Calculated properties

cubic SrTiO3 (Pm-3m) with Ce on 6.25% of the Sr sites (1.0×10²¹ cm⁻³), periodic array of neutral dopants, at the undoped r2SCAN lattice, site symmetry m-3m
functional: r²SCAN
remark: not checked against measurements; forms that distort the whole host were lower
average Ce nearest-neighbor distance: 2.707 Å
off-centre displacement of cerium: 0.00 Å
total magnetic moment per dopant: 0.94 μ_B
average bond length of the replaced host atom before doping: 2.762 Å